First-principles data

We ran harmonic transition-state theory on RPBE//rev-vdW-DF2 on the reaction (CH3)2NNH2* → N(CH3)2* + NH2* on Mo(110) precovered with 2.3 acac per nm² (1.75 nm² cell, acac: acetylacetonate) (remark: the layer has a lower arrangement that the search missed; any barrier to entering the layer is left out; may be too fast, as any rise to the separated fragments isn't counted) and found that its log10 γ (reaction probability per gas-phase collision with the surface, no blocking by the layer, 300 °C) is -14.5. We ran harmonic transition-state theory on rev-vdW-DF2 on adsorbed BH3 → adsorbed BH2 + adsorbed H on Ru(10-15) bearing 2.4 Me-amd ligands per nm² (1.69 nm² cell, Me-amd: N,N'-dimethylacetamidinate) (remark: this method missed its lab check on clean surfaces' barriers; any barrier to entering the layer is left out) and found that its log10 γ (reaction probability per gas-phase collision with the surface, no blocking by the layer, 300 °C) is 0.0.